DFT results

| Formula | System | Method | Remark | Result | expt. |
|---|---|---|---|---|---|
| Hf$_3$Ge$_2$(100)/Ca$_4$As$_2$O(001) interface | - | r2SCAN+rVV10 with HSE06 band edges | this method failed a lab check: a barrier's change between two metals on one substrate | n-type Schottky barrier height 0.35 eV; p-type Schottky barrier height 1.51 eV | - |
| CoAl(110) bonded to AlN(10$\bar{1}$0) | - | r2SCAN+rVV10 | - | metal–substrate distance 2.01 Å | - |
| crystalline TiVC$_2$ gate electrode on Al$_2$O$_3$, interfacial oxygen 4.5 nm⁻² | - | r2SCAN | a learned potential made the glass; this method failed its lab check | Φ$_m$,eff 4.105 eV | - |
| Ag$_3$PO$_4$(110)/cubic CdS(110) | - | r2SCAN+rVV10 | - | work of separation 0.94 J m-2; shortest distance across the interface 2.19 Å; interfacial dipole energy -0.09 eV | - |
| AlGaAs$_2$(100) [zincblende (110)] deposited on CdSiAs$_2$(110) | - | r2SCAN+rVV10 | not checked against measurements | valence band offset E$_v$(AlGaAs$_2$) − E$_v$(CdSiAs$_2$) -0.05 eV; conduction band offset E$_c$(AlGaAs$_2$) − E$_c$(CdSiAs$_2$) 0.20 eV | - |
| Si$_{1-x}$Ge$_x$ (x = 0.03125)/Si$_{1-x}$Ge$_x$ (x = 0.34375) heterojunction, strained to Si (001) | - | HSE06 with spin–orbit coupling | - | conduction band offset E$_c$(Si$_{0.65625}$Ge$_{0.34375}$) − E$_c$(Si$_{0.96875}$Ge$_{0.03125}$) 0.104 eV; valence band offset E$_v$(Si$_{0.96875}$Ge$_{0.03125}$) − E$_v$(Si$_{0.65625}$Ge$_{0.34375}$) -0.325 eV; computed bandgap of Si$_{0.96875}$Ge$_{0.03125}$ 1.097 eV; computed bandgap of Si$_{0.65625}$Ge$_{0.34375}$ 0.875 eV | - |
| TaB$_2$(10$\bar{1}$1)/Y$_2$SiO$_5$(20$\bar{1}$) interface | - | r2SCAN+rVV10 with HSE06 band edges | this method failed a lab check: a barrier's change between two metals on one substrate | n-type Schottky barrier height 2.39 eV; p-type Schottky barrier height 4.17 eV | - |
| interfacial La occupying the Ti site in the C54-TiSi$_2$(010)/Si(001) contact | 1.35 × 10¹⁴ atoms per square centimeter | r2SCAN | a lone dopant may differ; an idealized interface; this method failed its lab check | Schottky barrier height for electrons, φ$_{Bn}$ 0.23 eV; Schottky barrier height to p-type material, φ$_{Bp}$ 0.55 eV | - |
| AuSb$_2$–AlN(0001) interface | - | r2SCAN | - | interfacial energy γ 2.05 J m-2 | - |
| CdTe(100) deposited on AgI(100), fit 2 | - | r2SCAN+rVV10 with dielectric-dependent hybrid r2SCAN band edges | not checked against measurements | valence band offset E$_v$(CdTe) − E$_v$(AgI) 0.17 eV; conduction band offset E$_c$(CdTe) − E$_c$(AgI) -1.18 eV | - |
| SrZrO$_3$/PbHfO$_3$ heterojunction, strained to PbHfO$_3$ (001) | - | a dielectric-dependent hybrid with spin–orbit coupling | this method failed a lab check: barrier for electrons | conduction band offset E$_c$(PbHfO$_3$) − E$_c$(SrZrO$_3$) -1.222 eV | - |
| Ti3Ir on Ge(110) | - | r2SCAN with HSE06 band edges | this method failed its lab check | n-type Schottky barrier height 0.72 eV; p-type Schottky barrier height -0.06 eV | - |
| Tl on AlP(001) | - | r2SCAN | - | interfacial energy γ 1.09 J m-2 | - |
| cubic HfO$_2$(111) deposited on BaZrN$_2$(001) | - | r2SCAN+rVV10 with HSE06 band edges | - | valence band offset E$_v$(HfO$_2$) − E$_v$(BaZrN$_2$) -2.82 eV; conduction band offset E$_c$(HfO$_2$) − E$_c$(BaZrN$_2$) 0.63 eV | - |
| Nb3Ga on H-terminated diamond(110) | - | r2SCAN | - | interfacial energy γ 0.87 J m-2 | - |
| Ti$_3$Pt–AlGaSb$_2$(001) interface | - | r2SCAN with HSE06 band edges | this method failed its lab check | n-type Schottky barrier height 0.60 eV; p-type Schottky barrier height 0.25 eV | - |
| 1L-WS$_2$/1L-SbI$_3$ | - | r2SCAN+rVV10 with HSE06 band edges | - | conduction band offset E$_c$(WS$_2$) − E$_c$(SbI$_3$) 0.231 eV | - |
| Ag3Ru on amorphous Al2O3 | - | r2SCAN | a learned potential made the glass; this method failed a lab check: effective work function on HfO₂ | Φ$_m$,eff 4.200 eV | - |
| TiGe$_2$(010)/ZnGeO$_3$(0001) | - | r2SCAN+rVV10 | - | shortest distance across the interface 2.46 Å; interfacial dipole energy 0.50 eV | - |
| Au(111) bonded to HfN(001) | - | r2SCAN+rVV10 | - | work of separation 2.79 J m-2; contact angle 0 deg; metal–substrate distance 2.56 Å | - |
| amorphous SiO2/largely crystalline HfO2 with an oxide layer of 50% Gd and 50% Ti | - | r2SCAN | a learned potential made the glass | change in threshold voltage -0.309 V; added thickness 2.526 Å; energy per cation relative to the crystalline oxide -0.062 eV | - |
| IrGe(011)/Nb$_2$O$_5$(100) interface | - | r2SCAN+rVV10 with HSE06 band edges | this method failed a lab check: a barrier's change between two metals on one substrate | n-type Schottky barrier height 0.27 eV; p-type Schottky barrier height 3.84 eV | - |
| Pbca HfO2(001) on Pmc21 ScAlN2(010) [wurtzite (10-10)] | - | r2SCAN+rVV10 with HSE06 band edges | - | valence band offset E$_v$(HfO$_2$) − E$_v$(ScAlN$_2$) -2.63 eV; conduction band offset E$_c$(HfO$_2$) − E$_c$(ScAlN$_2$) -0.83 eV | - |
| CuInSe$_2$(110) deposited on Ge(110) | - | HSE06 | this method missed its lab check | conduction band offset E$_c$(CuInSe$_2$) − E$_c$(Ge) -0.73 eV | the interface of Ge with CuInSe2: conduction band offset 0.25 eV (in size, amorphous Ge on fractured CuInSe2, staggered gaps, photoemission) |
| InP(100) deposited on InGaP$_2$(001) [zincblende (100)], fit 4 | - | HSE06 | not checked against measurements | valence band offset E$_v$(InP) − E$_v$(InGaP$_2$) -0.01 eV; conduction band offset E$_c$(InP) − E$_c$(InGaP$_2$) -0.42 eV | - |
| Zn(0001) bonded to B-ended AlB$_2$(0001) | - | r2SCAN+rVV10 | - | work of separation 1.30 J m-2; W$_{adh}$ (upper limit 2 × metal surface energy) 1.15 J m-2; contact angle 0 deg; metal–substrate distance 2.10 Å | - |
| amorphous P0.7Y0.3O1.6N0.4 on GaN | - | r2SCAN | a learned potential made the glass | mass density of the insulator 2.954 g/cm³; relative permittivity of the insulating film at optical frequencies 2.675 | - |
| Sb$_2$S$_3$(100)/Ca$_3$BiN(110) | - | r2SCAN+rVV10 | - | work of separation 0.70 J m-2; shortest distance across the interface 2.78 Å; interfacial dipole energy 2.36 eV | - |
| InAs/In0.875Al0.125As0.8125P0.1875 on InAs(001) | - | HSE06 with spin–orbit coupling | - | conduction band offset E$_c$(In$_{0.875}$Al$_{0.125}$As$_{0.8125}$P$_{0.1875}$) − E$_c$(InAs) 0.247 eV; valence band offset E$_v$(InAs) − E$_v$(In$_{0.875}$Al$_{0.125}$As$_{0.8125}$P$_{0.1875}$) 0.059 eV; computed bandgap of InAs 0.300 eV; computed bandgap of In$_{0.875}$Al$_{0.125}$As$_{0.8125}$P$_{0.1875}$ 0.606 eV | - |
| MgS0.4375Se0.5625/ZnSe0.375Te0.625 on InP(001) | - | HSE06 with spin–orbit coupling | - | conduction band offset E$_c$(ZnSe$_{0.375}$Te$_{0.625}$) − E$_c$(MgS$_{0.4375}$Se$_{0.5625}$) -0.146 eV; valence band offset E$_v$(MgS$_{0.4375}$Se$_{0.5625}$) − E$_v$(ZnSe$_{0.375}$Te$_{0.625}$) -1.727 eV; computed bandgap of MgS$_{0.4375}$Se$_{0.5625}$ 3.729 eV; computed bandgap of ZnSe$_{0.375}$Te$_{0.625}$ 1.857 eV | - |
| Cmcm FeAl6(100) on I-42d AgInS2(101) | - | r2SCAN+rVV10 | - | shortest distance across the interface 2.30 Å; interfacial dipole energy -0.87 eV | - |
| MgS0.3125Te0.6875/GaSb on GaSb(110) | - | HSE06 with spin–orbit coupling | this method failed a lab check: barrier for electrons | conduction band offset E$_c$(GaSb) − E$_c$(MgS$_{0.3125}$Te$_{0.6875}$) -0.472 eV | - |